First-principles data

* alpha-quartz GeO2 (P3121), B on O's site: r²SCAN shortest B–O separation, defect charge +3 1.33 Å, off-center displacement of B (charge state +3) 2.87 Å, shortest B–O separation, defect charge +1 1.34 Å, off-center displacement of B (charge state +1) 2.54 Å, shortest B–O separation, defect charge -1 1.30 Å, off-center displacement of B (charge state -1) 0.24 Å